Calculated properties

compound, symmetry, system, method, remark, result
bare Ru(0001) surface, -, "band of the umbrella of CH3 bonded to N (2 modes per cell) at the reacting site before the step SiMe3* → SiMe2* + Me* (earlier: SiMe3(NMe2) dissociates at its bond to NMe2), supercell cross-section 1.0 nm²", DFT (PBEsol), not checked against measurements, surface-normal component of the infrared intensity per cell 2.4 km/mol
"SiH2(NHtBu)2 adsorbed on GaN(0001), with OH on three in four of the top Ga atoms and H2O on the rest", -, "molecular adsorption, coverage 0.95 nm⁻²", ωB97M-V//r2SCAN+rVV10, "not checked against measurements; the slab has an unscreened polarization field; the surface is metastable, as it has a lower form", "adsorption energy, negative when adsorption is favourable -0.90 eV"
hydroxylated (101) face of α-cristobalite SiO₂ with 4.9 OH nm⁻² present as single silanols, -, "loss peak (mostly the O-H stretch of weakly hydrogen-bonded OH bonded to Si) in the infrared difference spectrum (after less before, reacting groups only, field normal to the surface, 20 cm-1 line width) of the step Al-O-H* + Hf(NMe2)4 → Al-O-Hf(NMe2)3* + HNMe2 (earlier: AlMe3 monomer binds at O-H and loses Me as CH4, then H2O replaces the grafted group's Me with OH, releasing CH4 (twice)), supercell cross-section 1.6 nm²", r2SCAN+rVV10, not checked against measurements; the product may have lower forms, "loss of infrared intensity per cell, expressed as that of a single line of equal height 71 km/mol"
monoclinic ZrO₂, -, "Ti atom occupying a Zr lattice site paired with an O monovacancy, charge 0, spin 1, on the O site with 3 Zr at a mean 2.09 Å, about C1 symmetry, nucleus: Zr with 6 O at 2.03 to 2.26 Å, 3.39 Å from the atom with the most spin", DD-PBE0 on HSE06 geometries, -, spin density integrated over the atom's Voronoi cell 0.196 electrons
cleavage of Si₃H₈* into SiH₃SiH₂SiH₂* + H* on a CoSi₂(111) slab terminated by Si and pre-covered by 3.6 CO per nm², -, cell cross-section 1.12 nm^2, harmonic transition-state theory on RPBE//rev-vdW-DF2, "the reactant is unbound in this method, so this means little", "log10(k1/s⁻¹), forward step, T = 200 °C 2.9; log10(k1/s⁻¹), forward step, T = 300 °C 4.4; log10(k1/s⁻¹), forward step, T = 400 °C 5.5"
AlN, -, "B atom occupying an Al lattice site paired with a Hf atom occupying an Al lattice site, charge 0, spin 1/2, about C1 symmetry, nucleus: N with 4 Al at 1.89 to 1.92 Å, 3.54 Å from the atom with the most spin", HSE06 hybrid DFT, -, p-projected spin magnetization within the atom's PAW sphere 0.015 electrons
CoAl grown by thermal ALD on Al/Co-terminated CoAl(110) with a Co(Cp)2 → Al(CH₃)₂Cl → H₂ cycle, -, "doses: 10 Pa for 2 s then 100 Pa for 10 s then 100 Pa for 10 s, with 5 s purges", a mean-field microkinetic model on optB88-vdW//rev-vdW-DF2 (worse than guessing on published processes), "this model missed its lab check; the model has no sink for the precursor's carbon, so any that stays limits growth; no growth of CoAl; that may be false, as this functional puts deposition too far uphill; not yet steady", net Al atom uptake per ALD cycle at 100 °C 0.00 atoms/nm²; net Co atom uptake per ALD cycle at 100 °C 0.00 atoms/nm²
R3m InGaZnO₄ with 11.1% of the Zn atoms replaced by Pb (1.4×10²¹ cm⁻³), -, "Ga and Zn on separate crystal planes, periodically arranged neutral dopants, cell fixed to the undoped r2SCAN one, spin-orbit interaction omitted", r2SCAN meta-GGA, not checked against measurements, doping-induced valence band edge shift (aligned at the host cores) -0.087 eV; valence-band-edge spectral weight after doping 88 %; fraction of the valence band edge state on lead 0.3 %
GaSb, F-43m, "recoiling Sb atom, bonded to 4 Ga, 144-atom cell at 0 K, kicked along [-0.08 -1 -0.75], 33° from pointing at a bonded neighbour, on a line that passes 0.7 Å from the Sb atom 4.3 Å ahead, one trajectory after a recoil of 17.2 eV", r2SCAN molecular dynamics, -, E_kin of the PKA at 862.58 fs 0.08 eV
one B atom on free-standing monolayer H-phase MoS₂ with the closest cross-face pair of S vacancies, -, -, transition-state theory on r2SCAN+rVV10, "not checked against measurements; bonds of the sheet break open; only between two bound sites, not for getting free; leaving the opening costs more; rough, by a factor of ten or more; no tunnelling", decimal logarithm of the 25 °C crossing rate in s⁻¹ over the through-sheet barrier from the as-landed state 1.9; log10(A / s⁻¹) for passage through the sheet from the landing site at 25 °C 12.8; decimal logarithm of the 400 °C crossing rate in s⁻¹ over the through-sheet barrier from the as-landed state 8.0; log10(A / s⁻¹) for passage through the sheet from the landing site at 400 °C 12.9
a shorted capacitor of polar (Pca21) Hf0.5Zr0.5O2 (111) between Rh(111) electrodes, -, "6 cation planes thick, ordered alloy, fcc Rh strained to fit the film, abrupt single-domain model, polarization counted from cubic fluorite, polarized from bottom to top, with one O vacancy just under cation plane 6 from the bottom (by its place in the cubic fluorite), on a site that is fourfold in the bulk, one per 45 Å², neutral cell", r2SCAN+rVV10, not checked against measurements, "number of electrons accepted from the defect by the atoms of the bottom electrode itself, from Bader charge analysis 0.03; number of electrons donated by the defect to the top electrode's own atoms (Bader analysis) 0.66"
charge-compensated Be-doped tetragonal ZrO₂ (P42/nmc) with Be on 3.12% of cation sites and vacancies on 1.56% of O sites, -, "on a (111) polar-phase template at +2% epitaxial strain, in its own energetically favored orientation, one Zr₃₁BeO₆₃ quasirandom configuration", DFT-LDA, "the same calculation in r2SCAN+rVV10 missed its lab check; the tetragonal cell is distorted, and is tetragonal only on average", relative energy (polar Pca2_1 film = 0) -26.2 meV per formula unit
amorphous HfO₂ on an amorphous InGaZnO₄ substrate, -, O atom (bonded to 4 Hf at 2.11 to 2.36 Å; 2.7 Å from the defect's centre; 3.4 Å into the amorphous HfO2 from the interface) at an O vacancy (charge +2; 1.9 Å into the amorphous HfO2 from the interface) in a stack, PBEsol ΔSCF on HSE06 geometries, atoms' shifts narrowly missed their lab check; one small model of the interface; includes a wider rearrangement of the stack; atoms move off their sites; the defect has rebonded away from its first site, XPS binding-energy shift of O 1s from the same atom's defect-free value 0.46 eV; O 1s initial-state shift referenced to the same atom without the defect 0.38 eV; final-state contribution to the O 1s core-level shift relative to the same atom without the defect 0.08 eV
product complex of the vapor-phase ligand redistribution NiCl₂ + Ga(CH₃)₃ → Ni(CH₃)Cl + Ga(CH₃)₂Cl, -, S = 1, ωB97M-V//ωB97X-D3(BJ), not checked against measurements, 298 K enthalpy referenced to the isolated reactants -128.5 kJ/mol
gas-phase reaction B(CH₃)(NH₂)₂ + NH₃ → B(NH₂)₃ + CH₄, -, -, transition-state theory with Eckart tunneling on PBE0-D3(BJ)//ωB97X-D3(BJ), the same calculation in ωB97M-V missed its lab check on rates, log10 k_HPL at 100 °C (k in cm³/molecule/s) -39.3; log10 k_HPL at 200 °C (k in cm³/molecule/s) -34.0; log10 k_HPL at 300 °C (k in cm³/molecule/s) -30.3; log10 k_HPL at 400 °C (k in cm³/molecule/s) -27.6
gaseous Co(Si(OH)3)Cp, -, -, PW6B95-D3(BJ)//ωB97X-D3(BJ), a ground state's spin is unsure, E(S = 1/2) − E(S = 3/2) 22.9 kJ/mol